{"compound": "orthorhombic In3SbBi2", "space_group": "Pmm2", "system": "-2% biaxial strain in the (001) plane", "method": "PBE+D3", "calculated VBM–CBM gap [eV]": 0.00}
{"compound": "monoclinic ordered NiSi0.75Ge0.25", "space_group": "Pm", "system": "-3.6% biaxial strain in the (010) plane, other dimensions held", "method": "PBEsol", "calculated VBM–CBM gap [eV]": 0.00}